Calculated properties

- tetragonal BaSnN2 (I-42d, tetragonal): hybrid DFT (HSE06) atomic volume 18.4 Å³ per atom
- orthorhombic HfO2 (Pca21, orthorhombic), at 2.5 GPa: DFT (r2SCAN) lattice constant a 5.203 angstrom, lattice parameter b 4.993 angstrom, c-axis lattice parameter 5.018 angstrom, theoretical density 10.72 g/cm^3, mean nearest-neighbour distance 2.048 angstrom, distance from hafnium to the closest atom in its first coordination shell 2.020 angstrom [experiment: HfO2 (phase not stated) at ambient pressure: density 10.01 g/cm³]
- trigonal In5AlP4Sb2 (P3m1, trigonal), +1.5% uniaxial strain along [1-100], other dimensions held: PBE0 (remark: doubtful) computed direct band gap 0.426 eV
- cubic MgScRh4 (F-43m, cubic): DFT (PBEsol) DOS near E_F (about ±0.2 eV) 0.771 states/eV per atom, G_VRH 82.07 GPa, E_VRH 214.2 GPa, C11 260.3 GPa, C12 144.3 GPa, C44 103.6 GPa
- MgCu2GeTe4 (I-42m), at 8 GPa: DFT (PBEsol) (remark: without LO-TO splitting) maximum zone-center phonon frequency (no LO-TO splitting) 309 cm-1
- ZrSe2Br2 (C2/m): BEEF-vdW atomic volume 30.6 Å³ per atom
- cubic Sr2AuP (Fm-3m, cubic): BLYP E_f -1.10 eV atom⁻¹
- Ca2CdSbBi (Cmc21): hybrid DFT (HSE06) computed direct band gap 0.679 eV
- tetragonal Cs6Ag3AuI2 (I4mm, tetragonal): DFT-LDA (remark: doubtful: it includes the strain energy of another functional's geometry) mixing enthalpy with respect to P4/mmm Cs3Au2I and P4/mmm Cs3Ag2I 0.899 meV per atom
- orthorhombic RuGa2 (Fddd, orthorhombic): r2SCANh computed direct band gap 1.548 eV
- tetragonal MgCdZn2S4 (P-42m, tetragonal): SevenNet-0 (machine-learned potential) wavenumber of the lowest-lying optical phonon at the Brillouin zone centre (negative if imaginary) 76.57 cm-1
- tetragonal Al4NAs2Bi (I-4, tetragonal): PET-OMAD-S (machine-learned potential) bulk modulus B_0 78 GPa
- Sr2WMoO8 (I-4): hybrid DFT (HSE06) E_f -2.63 eV atom⁻¹
- In6NP2As3 (P3m1), +1% biaxial strain in the (0001) plane: DFT (r2SCAN) atomic volume 25.7 Å³ per atom
- orthorhombic Hf3Ga5 (Pmmm, orthorhombic): PET-MAD-S 1.6 (machine-learned potential) bulk modulus B_0 95 GPa
- tetragonal Ga4PAsSb2 (P-4m2, tetragonal): rSCAN computed direct band gap 0.411 eV
- orthorhombic W2Mo4RuIr (Pmmm, orthorhombic): PET-OMAD-S (machine-learned potential) E_f -0.02 eV atom⁻¹
- orthorhombic SrCaMn4Ge4 (Cmmm, orthorhombic): r2SCAN+rVV10 atomic volume 19.9 Å³ per atom
- hexagonal SrPtP (P63/mmc, hexagonal): DFT (r2SCAN) (remark: doubtful) e-ph resistivity at 300 K (I ∥ ab) 26.06 uOhm cm, phonon-limited resistivity along the c axis at 300 K 600.1 uOhm cm, λ_ep 0.738, mean free path l_e of conduction electrons at 300 K 4.239 nm
- tetragonal LaIr2B2N (I4/mmm, tetragonal): PET-OMAD-S (machine-learned potential) G_VRH 70.78 GPa, E_VRH 190.4 GPa, C11 275.2 GPa, C12 172.1 GPa, C13 156.8 GPa, C33 318.6 GPa
- tetragonal TaTiMoRh (P4mm, tetragonal): HSEsol atomic volume 15.3 Å³ per atom
- rhombohedral CdInSbTe (R3m, rhombohedral): DFT (r2SCAN) (remark: without LO-TO splitting) maximum zone-center phonon frequency (no LO-TO splitting) 178 cm-1
- monoclinic CoNiCu4 (P2/m, monoclinic): hybrid DFT (HSE06) (remark: doubtful) atomic volume 12.0 Å³ per atom
- cubic BaSrIn2O6 (Fm-3m, cubic): MACE-MPA-0 (machine-learned potential) Debye temperature (elastic) 351.1 K